## pyrochlore lead antimonate
DFT (r2SCAN) results
nearest neighbours (Sb–O): 2.02 Å
nearest neighbours (Pb–O): 2.32 Å

## rhombohedral Sr₃ScCrO₆ (R3̄c)
r2SCAN+U results
shear modulus: 74.3 GPa
Young's modulus: 185 GPa
Poisson ratio: 0.25
density: 5.11 g/cm³
hydrostatic bulk modulus: 122 GPa
universal anisotropy index: 0.35

## Sr2Ru2BP2 (C2/m)
DFT (r2SCAN) results
volume: 19.6 Å³/atom

## tetragonal LaScPt₂Zn (I4̄m2)
DFT (r2SCAN) results
theoretical band gap: 0.00 eV

## monoclinic Ba₃RhO₆ (C2/m)
DFT (r2SCAN) results
elastic constant (C46): -12.9 GPa

## tetragonal ordered Na₂Se₀.₈S₀.₂ (I4/m)
r2SCAN+rVV10 results
formation energy: -1.25 eV/atom

## Sc2FeAl3 (R-3m)
DFT (r2SCAN) results
colour CIELAB (L*): 76
colour CIELAB (a*): -2
colour CIELAB (b*): 2
colour CIELAB (C*): 3

## ZrTiPt6 (P63/mmc)
DFT (r2SCAN) results
permittivity at 633 nm (ε1): 23
permittivity at 633 nm (ε2): 35

## monoclinic Li₃Sr₂USe₆ (C2/m)
r2SCAN+rVV10 results
energy above hull: 20 meV/atom
cohesive energy: 4.30 eV/atom
density: 4.97 g/cm³
formation energy with spin-orbit coupling: -1.724 eV/atom

## monoclinic Ag₂CdSnS₄ (Pm)
r2SCAN+rVV10 results
electrons per atom (filled shells, Ag 4d): 9.8
band centre from the Fermi level (filled shells, Ag 4d): -3.27 eV
electrons per atom (filled shells, Cd 4d): 10
band centre from the Fermi level (filled shells, Cd 4d): -8.08 eV
electrons per atom (filled shells, Sn 5s): 1.2
band centre from the Fermi level (filled shells, Sn 5s): -9.17 eV

## monoclinic La₂C₂O (C2/c)
DFT (r2SCAN) results
plasma frequency: 1.93 eV
rms Fermi velocity: 2.97 ×10⁵ m/s
resistivity times mean free path: 44.4 ×10⁻¹⁶ Ω m²
lowest plasma frequency: 0.61 eV
highest plasma frequency: 2.81 eV
resistivity times mean free path along best axis: 22.3 ×10⁻¹⁶ Ω m²

## hexagonal Ba₃Mn₂ZrO₉ (P6₃/mmc)
r2SCAN+U shifted to the HSE06 gap results
onset of direct absorption at 1 per μm: 4.06 eV
theoretical onset above band gap: 0.16 eV
onset of direct absorption at 10 per μm: 4.18 eV
direct absorption at 589 nm: 0.00 per μm
efficiency of an ideal solar cell 0.5 μm thick by direct absorption: 0.0 %

## tetragonal CaNiZnGe₂ (I4̄m2)
DFT (r2SCAN) results
field gradient Vzz (Ca): 0.22 ×10²¹ V/m²
field gradient's asymmetry (Ca): 0.00
quadrupole coupling size (Ca): 0.221 MHz
highest NQR line (Ca): 0.047 MHz
field gradient Vzz (Ni): 1.32 ×10²¹ V/m²
field gradient's asymmetry (Ni): 0.00

## monoclinic Th₄GeSe₂S (P2/m)
r2SCAN+rVV10 results
formation energy: -1.66 eV/atom

## Cu2ScSb2O4Se2 (I4/mmm)
r2SCAN+rVV10 results
states at the Fermi level per eV per atom of its element (Cu 3d): 0.29
states at the Fermi level per eV per atom of its element (Sc 3d): 0.016
states at the Fermi level per eV per atom of its element (Sb 5s): 0.034
states at the Fermi level per eV per atom of its element (Sb 5p): 0.036
states at the Fermi level per eV per atom of its element (O 2p): 0.015
states at the Fermi level per eV per atom of its element (Se 4p): 0.52

## triclinic C₁₉H₁₂Cl₂N₂O₄ (P1̄)
r2SCAN+rVV10 results
theoretical band gap: 1.89 eV